Simulation summary

WC predicts that the (100) surface of LaMnRuSi2 (space group I-4m2) (8.1 Å film) has an average DOS within approximately ±0.2 eV of the Fermi level of 0.625 states/eV per atom, a spin polarization around the Fermi energy of -0.87 % and a largest on-site spin moment of 3.223 Bohr magnetons.
PBEsol gives a (101)-oriented surface of Zr2Si (space group I4/mcm) (10.3-Å-thick slab) an average DOS within approximately ±0.2 eV of the Fermi level of 0.789 states/eV per atom.
LDA gives a 2D form of PdTa2S3Se3 (space group Cm) (layer count 2) an average DOS within approximately ±0.2 eV of the Fermi level of 0.150 states/eV per atom.
PBEsol predicts that Ir2Pd (space group I4/mmm) has an average DOS within approximately ±0.2 eV of the Fermi level of 1.336 states/eV per atom and an average Fermi velocity of 3.828 10⁵ m/s.
PBE predicts that the (010) surface of HfZrCN (space group P21/m) (8.1 Å film) has an average DOS within approximately ±0.2 eV of the Fermi level of 0.254 states/eV per atom.
PBEsol gives a (100)-oriented surface of CoNiSi4 (space group P4/nmm) (3.8-Å-thick slab) an average DOS within approximately ±0.2 eV of the Fermi level of 0.518 states/eV per atom.
PBEsol gives a (110)-oriented surface of TaMn2Al (space group Fm-3m) (8.4-Å-thick slab) an average DOS within approximately ±0.2 eV of the Fermi level of 0.922 states/eV per atom, a spin polarization around the Fermi energy of -35.84 % and a largest on-site spin moment of 2.311 Bohr magnetons.
LDA gives a (101)-oriented surface of AlCu (space group P4/mmm) (10.7-Å-thick slab) an average DOS within approximately ±0.2 eV of the Fermi level of 0.236 states/eV per atom.
PBEsol predicts that a (110) film of RuIr (about 8 Å thick ({100} on the underlying cubic axes), with Ge for the outermost Ir) has an average DOS within approximately ±0.2 eV of the Fermi level of 1.264 states/eV per atom.
r2SCAN gives a (100)-oriented surface of NaFeAs (space group P4/nmm) (7.9-Å-thick slab) (remark: doubtful) an average DOS within approximately ±0.2 eV of the Fermi level of 1.193 states/eV per atom.
PBEsol gives a thin (110)-oriented layer of IrAl (approximately 11 Å thick) an average DOS within approximately ±0.2 eV of the Fermi level of 0.326 states/eV per atom.
SCAN predicts that CuO (space group P4_2/mmc) has an average DOS within approximately ±0.2 eV of the Fermi level of 0.544 states/eV per atom and an average Fermi velocity of 3.016 10⁵ m/s.
PBE predicts that a thin (001)-oriented layer of Fe (approximately 14 Å thick) (remark: doubtful) has an average DOS within approximately ±0.2 eV of the Fermi level of 1.123 states/eV per atom, a spin polarization around the Fermi energy of -13.37 % and a largest on-site spin moment of 2.547 Bohr magnetons.
PBEsol gives a (11-20)-oriented surface of ordered Ta0.5Nb0.5N (space group P-6m2) (7.4-Å-thick slab) an average DOS within approximately ±0.2 eV of the Fermi level of 0.539 states/eV per atom.
PBEsol predicts that the (11-20) surface of TaNbC2 (space group P-6m2) (6.1 Å film) has an average DOS within approximately ±0.2 eV of the Fermi level of 0.448 states/eV per atom.
PBEsol gives a (11-20)-oriented surface of Ta2CN (space group P3m1) (4.8-Å-thick slab) an average DOS within approximately ±0.2 eV of the Fermi level of 0.394 states/eV per atom.